Computed values

At the PET-MAD-S 1.6 (machine-learned potential) level, tetragonal Zr2InAl (space group No. 123) (+0.5% biaxial strain in the (100) plane) (remark: without LO-TO splitting) shows a maximum zone-center phonon frequency (no LO-TO splitting) of 306 cm^-1. At the GGA-PBEsol level, orthorhombic Pd3Cu5 (space group No. 65) (+0.8% uniaxial strain along [001]) (remark: without LO-TO splitting) shows a maximum zone-center phonon frequency (no LO-TO splitting) of 251 cm^-1.